Simulation summary

| compound | system | theory | remark | transition level above valence band of amorphous InGaZnO4 (+2/+1) [eV] | transition level below conduction band of amorphous InGaZnO4 (+2/+1) [eV] | transition level above valence band of amorphous SiO2 (+2/+1) [eV] | transition level below conduction band of amorphous SiO2 (+2/+1) [eV] |
|---|---|---|---|---|---|---|---|
| vacant O site near the boundary between non-crystalline SiO2 and non-crystalline InGaZnO4 | distance to interface 1 = 1.6 Å, in a-SiO2, nearest neighbors 2 × Si, 1 × Zn | HSE06 hybrid DFT | one site in one model; one charge is only metastable; a nearby site is lower; a lower state of another sort isn't counted; this method missed its lab check | 5.02 | -2.39 | 5.50 | 1.97 |